First-principles data

When Ti3TaC4 (Pm-3m) is calculated with r²SCAN, the ΔEf is -1.0 eV per atom.

We ran r²SCAN on Ag4Sb2O5 (Pnna) and found that its ΔEf is -0.7 eV per atom.

We ran r²SCAN on Er6MnTe2 (P-62m, No. 189) and found that its ΔEf is -0.7 eV per atom.

When CaNbO4 (P-1, No. 2) is calculated with HSEsol, the ΔEf is -2.8 eV per atom.

We ran r²SCAN on LiSrAs (Pnma) and found that its ΔEf is -1.2 eV per atom.

As measured, GeSb2Te4 (R-3m) has a formation enthalpy of -79.14 kJ/mol, or -0.1172 eV/atom (layered tetradymite-like, 298 K, silver-saturated, extrapolated from 455-505 K, EMF of galvanic cells). When rhombohedral GST124 is calculated with r²SCAN+rVV10, the ΔEf is -0.1 eV per atom.

We ran r²SCAN on Rh5Ga2As (Pbam, No. 55) and found that its ΔEf is -0.5 eV per atom.

When ordered In0.125Ga0.875As (F-43m, No. 216) is calculated with r²SCAN, the ΔEf is -0.4 eV per atom.

When Sn5S6 (C2/m, No. 12) is calculated with r²SCAN, the ΔEf is -0.4 eV per atom.

We ran r²SCAN+U on CuMnO2 (C2/m) and found that its ΔEf is -1.5 eV per atom.

We ran r²SCAN on ordered Hf0.75Ti0.25C (R-3m, No. 166) and found that its ΔEf is -1.0 eV per atom.

We ran r²SCAN+rVV10 on LiGeSbTe3 (P3m1, No. 156) and found that its ΔEf is -0.3 eV per atom.